Calculated properties

compound & case & method & remark & net Si loading per cycle at T = 300 °C [atoms/nm²] & net Ti loading per cycle at T = 300 °C [atoms/nm²] \\
\hline
TiI4→SiH4→H2 thermal ALD of TiSi2 on Si/Ti-terminated C54 TiSi2(131) (a < b < c) & doses: 10 Pa for 2 s then 100 Pa for 10 s then 100 Pa for 10 s, with 5 s purges & a mean-field microkinetic model on RPBE//rev-vdW-DF2 (worse than guessing on published processes) & this model missed its lab check; some by-products' volatility is assumed; saturation is unsure, as dense layers rebuild the surface; self-limited growth & 2.7 & 1.4 \\